According to r2SCAN on HSE06 geometries, a defect pair of boron replacing carbon and boron replacing silicon in 4H-silicon carbide (P6₃mc, No. 186) (4H polytype, charge -1, spin 1/2, on the hexagonal site of Si and the quasi-cubic site of C, about Cs symmetry, nucleus: C with 1 B at 1.70 Å and 3 Si at 1.89 to 1.91 Å, 2.94 Å from the atom with the most spin) (remark: in a test radical the isotropic part was over 25% off the all-electron value) has a ¹³C Fermi contact term a of 16.2 MHz and a ¹³C anisotropic hyperfine parameter b (A∥ = a + 2b) of 4.60 MHz.
According to DD-PBE0 on HSE06 geometries, substitutional chlorine in cubic carbon (Fd3̄m, No. 227) (charge 0, spin 3/2, about C2v symmetry, nucleus: C with 4 C at 1.52 to 1.55 Å, 4.58 Å from the atom with the most spin, mean of 2 alike) (remark: the ground state is unsure) has a ¹³C Fermi contact term a of 10.7 MHz, a ¹³C anisotropic hyperfine parameter b (A∥ = a + 2b) of 0.90 MHz and a site spin magnetisation (Voronoi-cell integration) of 0.025 electrons.